[rVV10] rhombohedral WTe₂ in R3m, #160, nanosheet, 1-layer-thick film: VBM depth below vacuum = 4.8 eV